* F6NO2P in C2/m: r²SCAN+D3(BJ) (remark: doubtful: it includes the strain energy of another functional's geometry) E_f -1.92 eV atom⁻¹
* TaHf2Cr4Mo in Pmmm: MACE-MPA-0 (machine-learned potential) E_f 0.27 eV atom⁻¹
* C15 Pt2Pu: rev-vdW-DF2 (remark: doubtful: it includes the strain energy of another functional's geometry) E_f -0.94 eV atom⁻¹ [experiment: formation enthalpy = -190 kJ/mol, or -0.656 eV/atom (298 K, Knudsen effusion mass spectrometry)]
* AlO6Pb2Ta in P4/mmm: rMS-RPBEl E_f -2.00 eV atom⁻¹
* Co2F5K in Imma: PBE+U E_f -2.47 eV atom⁻¹
* CrB2 (chromium diboride) in R-3m: r2SCAN E_f -0.32 eV atom⁻¹ [experiment: CrB2 (C32, hexagonal, P6/mmm): formation enthalpy = -31 kcal/mol]
* Ba2HgAs2 in Cmc21: MS1 (remark: doubtful: it includes the strain energy of another functional's geometry) E_f -1.02 eV atom⁻¹
* Nb2C (diniobium carbide) in Pnnm: PBEsol E_f -0.57 eV atom⁻¹ [experiment: Nb2C (Co2N type): formation enthalpy = -44.5 kcal/mol (298 K)]
* As2NiW in P6_3/mmc: mBEEF E_f -0.17 eV atom⁻¹
* CuMn2InS4 in I-42m: SevenNet-0 (machine-learned potential) E_f -0.53 eV atom⁻¹
* Cu3NiTi12 in I4/mmm: r2SCAN E_f -0.09 eV atom⁻¹
* GeS4Sb2 in I-4m2: rev-vdW-DF2 E_f -0.28 eV atom⁻¹
* Se7Si5 in C2/m: PET-OMat-S (machine-learned potential) (remark: doubtful: it relaxed to a cell whose proportions differ from the given one's by over 8%) E_f -0.12 eV atom⁻¹
* Pb6S2SeTe3 in C2/m: LDA (remark: doubtful: it includes the strain energy of another functional's geometry) E_f -0.44 eV atom⁻¹
* LaNi4Si in Cmmm: RPA@r²SCAN (remark: doubtful: it includes the strain energy of another functional's geometry) E_f -0.44 eV atom⁻¹
* Cs2SiF6 (cesium hexafluorosilicate) in Fm-3m: HSE06 (remark: doubtful: it includes the strain energy of another functional's geometry) E_f -3.30 eV atom⁻¹ [experiment: formation enthalpy = -2801 kJ/mol, or -3.226 eV/atom (298 K)]
* C4H9NO4Te in Pc: rVV10 E_f -0.59 eV atom⁻¹
* MoPbSe3Te in Pm: r²SCAN+rVV10 (remark: doubtful: it includes the strain energy of another functional's geometry) E_f -0.21 eV atom⁻¹
* Au4Ga3Sb3 in P3m1: revTPSS (remark: doubtful: it includes the strain energy of another functional's geometry) E_f -0.06 eV atom⁻¹
* Ge4Ni3SnY2 in P-4m2: HSE06 E_f -0.61 eV atom⁻¹
* Al2BeN4Si in I-42m: LDA (remark: doubtful: it includes the strain energy of another functional's geometry) E_f -1.56 eV atom⁻¹
* AlSiTa in P3_112: HSE06 E_f -0.41 eV atom⁻¹
* Pt5SSe8Te in P3m1: HSE06+D3(BJ) (remark: doubtful: it includes the strain energy of another functional's geometry) E_f -0.44 eV atom⁻¹
* Al2Co3Cu in P4/mmm: HSE06 (remark: doubtful: it includes the strain energy of another functional's geometry) E_f -0.18 eV atom⁻¹
* Br5GaSn in Immm: PBEsol E_f -0.78 eV atom⁻¹
* Ag7Cu in Fmmm: r2SCAN E_f 0.05 eV atom⁻¹
* TaNb in Pmm2: LDA (remark: doubtful: it includes the strain energy of another functional's geometry) E_f 0.00 eV atom⁻¹
* Hf5SSe3 in Cm: SCAN (remark: doubtful: it includes the strain energy of another functional's geometry) E_f -1.08 eV atom⁻¹
* S2Se4Sn2Ta in P3m1: HSE06 (remark: doubtful: it includes the strain energy of another functional's geometry) E_f -0.53 eV atom⁻¹
* AgCa2GaTe4 in I-42m: MACE-MPA-0 (machine-learned potential) E_f -0.82 eV atom⁻¹
* CuMoNb2 in P4/mmm: RPA@r²SCAN E_f 0.02 eV atom⁻¹
* Co2GePtSi in Amm2: LDA (remark: doubtful: it includes the strain energy of another functional's geometry) E_f -0.17 eV atom⁻¹